{"compound": "ferroelectric o-phase (Pca21) Hf0.5Zr0.5O2 (111) layer between two grounded Ru (0001) contacts", "system": "6 cation planes thick, ordered alloy, hcp Ru strained to fit the film, abrupt single-domain model, polarization counted from cubic fluorite, with Ta in place of the metal of the electrode's first plane at its top interface, polarized toward the top interface, at the interface that the polarization points toward", "method": "r2SCAN+rVV10", "remark": "not checked against measurements; the film became distorted at an interface", "Hf(film)–Ta(electrode) contacts per unit interface area [per nm²]": 17.7, "minimum Hf(film)–Ta(electrode) interatomic distance d_min [Å]": 2.99, "average Hf(film)–Ta(electrode) contact distance [Å]": 3.35}